Computed values

Si2(CN2)N2 in Aea2, no. 41, tantalum atom occupying a carbon lattice site (Ta(C)) | DD-RSH-CAM (remark: further charges may be stable) | E_ZPL (hole capture, initial charge 0) 4.23 eV | Franck–Condon relaxation energy on hole trapping by the 0 charge state 2.07 eV | mean energy of the phonons coupled to hole capture by a centre of charge 0 98 meV | lower bound to the Huang-Rhys S factor for hole capture at a centre in charge state 0 21.1 | classical activation energy for non-radiative capture of a hole by the defect with charge 0 0.57 eV | PL band maximum ħω_max for radiative capture of a VBM hole in charge state 0 2.16 eV
Mg2PN3 in Cmc21, no. 36, aluminum atom occupying a magnesium lattice site (Al(Mg)), under the most favorable growth conditions for the defect | r2SCAN with HSE06 band edges (remark: further charges may be stable) | defect formation enthalpy with the Fermi energy at midgap 0.86 eV
HZO (HfZrO4) in Pc, no. 7, lanthanum-gallium pair (La(Zr)–Ga(Hf)), ordered alloy | r2SCAN (remark: the host may rearrange around Ga_Hf–La_Zr(0)) | pair binding energy (> 0 is attractive) for (Ga(Hf)-La(Zr))^× from Ga(Hf)^× + La(Zr)^× 1.05 eV
α-lithium orthoborate, interstitial oxygen (O(i)) | r2SCAN with HSE06 band edges (remark: further charges may be stable) | zero-phonon line (ZPL) for electron capture at q = 0 4.02 eV | reorganization energy for electron capture by the q = 0 defect 4.66 eV
aluminum nitride (AlN), vacancy-zirconium pair (V(Al)–Zr(Al)) | HSE06 | (+1/+2) CTL above the VBM 0.09 eV | (+1/+2) CTL below the CBM 5.51 eV | (0/+1) CTL above the VBM 1.02 eV | (0/+1) CTL below the CBM 4.58 eV | (−1/0) CTL above the VBM 2.00 eV | (−1/0) CTL below the CBM 3.60 eV
Na2TeI6 in R-3, no. 148 | r2SCAN+rVV10 | enthalpy of formation -0.73 eV/atom
α-quartz silicon dioxide in P3221, no. 154, migration of the C(O)–V(O) pair, neutral, unpaired electrons: 2 | HSE06 (remark: The r2SCAN search in the smaller supercell gave a path whose top lies 0.2 eV above this path's highest saddle in that same cell) | energy barrier for three-dimensional migration 4.45 eV
LaMg3 in Fm-3m, no. 225, (111) surface plane, La-terminated, with Mg beneath | r2SCAN | work function φ 2.34 eV
LaIn2 in Imma, no. 74, (101) surface plane, terminated by 2 In, with La beneath | r2SCAN | average surface stress (f_xx + f_yy)/2 (positive in tension) 1.4 N/m
HfSiO4 in I41/amd, interstitial Al | HSE06 | (+1/+3) CTL above the VBM 4.87 eV | (+1/+3) CTL below the CBM 2.36 eV | (0/+1) CTL above the VBM 6.26 eV | (0/+1) CTL below the CBM 0.97 eV | (−3/−2) CTL above the VBM 6.55 eV | (−3/−2) CTL below the CBM 0.69 eV
NaBa4Sb3O12 in Im-3m, no. 229, barium vacancy (V(Ba)) | r2SCAN with HSE06 band edges | zero-phonon line (ZPL) for electron capture at q = -1 2.61 eV | reorganization energy for electron capture by the q = -1 defect 1.03 eV | average phonon energy for electron capture in charge state -1 56 meV | Huang–Rhys factor (lower bound) for electron capture in the -1 charge state 18.4 | classical energy barrier to non-radiative electron capture by the defect in charge state -1 0.61 eV | luminescence peak if a centre of charge -1 captures an electron radiatively 1.58 eV
m-zirconium dioxide, yttrium-carbon pair (Y(Zr)–C(O)) | HSE06 | (+2/+3) CTL above the VBM 3.01 eV | (+2/+3) CTL below the CBM 2.20 eV | (0/+2) CTL above the VBM 3.17 eV | (0/+2) CTL below the CBM 2.03 eV | (−1/0) CTL above the VBM 3.32 eV | (−1/0) CTL below the CBM 1.89 eV
jadeite (NaAlSi2O6), (100) surface plane, terminated by a half layer of NaAl, with O beneath, from the bulk band edges | r2SCAN | electron affinity -0.81 eV
AgBi2Se3Cl in P21/m, no. 11, fluorine atom occupying a selenium lattice site (F(Se)), Wyckoff position 2e (0.69, 0.25, 0.59), at the chemical potential limit most favorable to the defect | r2SCAN+rVV10 with HSE06 band edges | defect formation energy ΔH_D,q (q = +1, E_F = E_V) -0.09 eV | defect formation energy ΔH_D,q (q = 0, E_F = E_V) 1.01 eV | defect formation energy ΔH_D,q (q = -1, E_F = E_V) 2.52 eV
CaTi2O5 in Pbam, self-trapped hole | r2SCAN | trapping energy 0.72 eV | E_t − E_v 2.29 eV | lattice deformation energy 1.57 eV
chalcopyrite magnesium silicon phosphide, antisite silicon on the phosphorus sublattice (Si(P)), under the most favorable growth conditions for the defect | r2SCAN with HSE06 band edges | defect formation energy ΔH_D,q (q = +3, E_F = E_V) 1.80 eV | defect formation energy ΔH_D,q (q = +2, E_F = E_V) 1.32 eV | defect formation energy ΔH_D,q (q = +1, E_F = E_V) 1.27 eV | defect formation energy ΔH_D,q (q = 0, E_F = E_V) 1.79 eV | defect formation energy ΔH_D,q (q = -1, E_F = E_V) 3.02 eV